With r²SCAN, we obtain for silver yttrium double molybdate (C2/m) a bulk modulus of 109 GPa.
With r2SCAN+U+rVV10, we obtain for Fe2NaCsI8 (P-3) a bulk modulus of 12 GPa.